Simulation summary

formula; symmetry; system; measured; functional; remark; result
Sc4Fe4Si3Ge; Pm; -; -; r2SCAN; doubtful: a missing or small moment may come from starting with too little spin, or none; electronic density of states near the Fermi level (within about 0.4 eV) 0.972 states/eV per atom
VCuAl; P4/nmm; -; -; PBEsol; -; electronic density of states near the Fermi level (within about 0.4 eV) 0.586 states/eV per atom
TaNb2Si2; P4/mbm; -; -; r2SCAN; -; electronic density of states near the Fermi level (within about 0.4 eV) 0.508 states/eV per atom
cubic BaNbO3; -; -; -; PBEsol; -; electronic density of states near the Fermi level (within about 0.4 eV) 0.246 states/eV per atom
copper(II) oxide (CuO); P42/mmc; -; -; PBEsol+U; -; electronic density of states near the Fermi level (within about 0.4 eV) 0.518 states/eV per atom
Mg4Y6AlZn; P2/c; SL with (m, n) = (2, 2); -; MS1; -; electronic density of states near the Fermi level (within about 0.4 eV) 0.830 states/eV per atom
Zr4Ni; I4/m; -; -; LDA; -; electronic density of states near the Fermi level (within about 0.4 eV) 1.313 states/eV per atom
CePtSi; I41md; -; -; PBEsol; -; electronic density of states near the Fermi level (within about 0.4 eV) 2.665 states/eV per atom
PdPt2NiSiGe; P3m1; SL with (m, n) = (3, 3); -; BEEF-vdW; -; electronic density of states near the Fermi level (within about 0.4 eV) 0.327 states/eV per atom
Zr2Cu2SiGeP2; P-4m2; SL with (m, n) = (1, 1); -; optB88-vdW; -; electronic density of states near the Fermi level (within about 0.4 eV) 0.189 states/eV per atom
LaFeGe; P4/nmm; -; -; AM05; -; electronic density of states near the Fermi level (within about 0.4 eV) 0.961 states/eV per atom
TaTi; P-6m2; SL with (m, n) = (3, 3); -; HSE06; -; electronic density of states near the Fermi level (within about 0.4 eV) 0.915 states/eV per atom
LaCoBi2; P4/nmm; -; -; PBEsol; -; "electronic density of states near the Fermi level (within about 0.4 eV) 0.689 states/eV per atom; spin polarization P close to the Fermi level -12.31 %; largest atomic spin magnetic moment 0.969 Bohr magnetons"
A15 V3Pd; Pm-3n; -; -; HSE06; -; electronic density of states near the Fermi level (within about 0.4 eV) 0.891 states/eV per atom
NbVReMoB4; Cm; SL with (m, n) = (1, 1); -; PBEsol; -; electronic density of states near the Fermi level (within about 0.4 eV) 0.436 states/eV per atom
MoWAg2CuAl3; P4mm; SL with (m, n) = (1, 1); -; OFR2; doubtful: the average over energy may be far from the value at the Fermi level itself, and can even change the other way; electronic density of states near the Fermi level (within about 0.4 eV) 0.601 states/eV per atom
LaAg2Al2; I4/mmm; -; -; WC; -; electronic density of states near the Fermi level (within about 0.4 eV) 0.647 states/eV per atom
Ag8InSbBi2; P-4m2; SL with (m, n) = (1, 1); -; r2SCAN+D3(BJ)-ATM; -; electronic density of states near the Fermi level (within about 0.4 eV) 0.343 states/eV per atom
La2Cu2Zn4SiGe; Pmm2; SL with (m, n) = (1, 1); -; AM05; -; electronic density of states near the Fermi level (within about 0.4 eV) 0.382 states/eV per atom
TaPt3; P-6m2; -; -; PBEsol; -; electronic density of states near the Fermi level (within about 0.4 eV) 0.687 states/eV per atom
NbMoAs2; Imm2; SL with (m, n) = (1, 1); -; PBEsol; -; "electronic density of states near the Fermi level (within about 0.4 eV) 0.443 states/eV per atom; arithmetic mean of the Voigt and Reuss shear moduli 102.4 GPa; E_VRH 260.5 GPa; highest phonon frequency at q = 0 for the cell used in the calculation 301.2 1/cm; isotropic Poisson ratio (VRH) 0.272; longitudinal wave velocity of the polycrystalline aggregate 6.184 km s⁻¹"
FeCo2Pt2Pd3; I4mm; 1 + 1 superlattice; -; SOGGA; -; "electronic density of states near the Fermi level (within about 0.4 eV) 0.982 states/eV per atom; spin polarization P close to the Fermi level -37.18 %; largest atomic spin magnetic moment 2.961 Bohr magnetons"
RhPt2AlGa; Cmmm; SL with (m, n) = (1, 1); -; HSE06; doubtful: the k-mesh, or the interpolation on it, may be too coarse; electronic density of states near the Fermi level (within about 0.4 eV) 0.185 states/eV per atom
BeCu2SiSe4; Amm2; -; -; LDA; -; electronic density of states near the Fermi level (within about 0.4 eV) 0.223 states/eV per atom
Lu4Sb2BiAs; R-3m; SL with (m, n) = (1, 1); -; HSE06; -; electronic density of states near the Fermi level (within about 0.4 eV) 0.118 states/eV per atom
MnFe; Pm-3m; -; -; LDA; -; "electronic density of states near the Fermi level (within about 0.4 eV) 1.423 states/eV per atom; spin polarization P close to the Fermi level 50.08 %; largest atomic spin magnetic moment 1.604 Bohr magnetons"
Ta2WTi; P4/mmm; -; -; HSE06; -; "electronic density of states near the Fermi level (within about 0.4 eV) 1.035 states/eV per atom; highest phonon frequency at q = 0 for the cell used in the calculation 229.0 1/cm"
WPt4; I4/m; -; -; r2SCAN-L; -; electronic density of states near the Fermi level (within about 0.4 eV) 0.812 states/eV per atom
Ca3Zn; P4/mmm; -; -; LDA; -; electronic density of states near the Fermi level (within about 0.4 eV) 0.895 states/eV per atom
L12 MnNi3; Pm-3m; -; ordered moment = 3.18 μB (for Mn, ordered alloy, average Mn moment); r2SCAN+rVV10; -; "electronic density of states near the Fermi level (within about 0.4 eV) 0.653 states/eV per atom; spin polarization P close to the Fermi level -25.48 %; largest atomic spin magnetic moment 3.603 Bohr magnetons"
TiRh2Si; I4/mmm; -; -; r2SCAN; -; electronic density of states near the Fermi level (within about 0.4 eV) 0.481 states/eV per atom
VWNi8; Pmmm; SL with (m, n) = (1, 1); -; r2SCAN+rVV10; doubtful: the average over energy may be far from the value at the Fermi level itself, and can even change the other way; electronic density of states near the Fermi level (within about 0.4 eV) 1.357 states/eV per atom